Simulation summary

gallium zinc oxide (amorphous, 1 Ga per 5 Zn), Zn atom (bonded to 4 O; 3.07 Å from the defect) at interstitial H (charge -1; as H on metal; nearest metals Zn at 1.6 Å, Zn at 1.7 Å, Zn at 2.4 Å, Zn at 2.4 Å and Zn at 3.0 Å); LAK on r2SCAN geometries (remark: such values missed their lab check; a learned potential made the glass; usually not the lowest form at this charge); QCC C_Q for Zn-67 -19.7 MHz
gallium zinc oxide (amorphous, 5 Ga per 1 Zn), Zn atom (bonded to 4 O; 3.05 Å from the defect) at interstitial H (charge +1; as a hydroxyl; nearest metals Ga at 2.4 Å, Zn at 2.6 Å, Ga at 2.6 Å, Zn at 3.1 Å and Ga at 3.1 Å); r2SCAN (remark: such values missed their lab check; a learned potential made the glass; includes a lasting rearrangement of the glass); QCC C_Q for Zn-67 -14.8 MHz; EFG asymmetry parameter η 0.62